Zn substituting for Hf near the a-HfO2/a-InGaZn4O7 interface, interface 2, depth 1.9 Å into a-HfO2, 8 oxygen neighbors / r2SCAN (remark: one site in one model; includes a wider rearrangement of the stack; involves a charge at which the stack's own anions bond to each other; not converged with the cell's size; the same calculation in HSE06 missed its lab check) / transition level above valence band of amorphous InGaZn4O7 (0/-2): 0.94 eV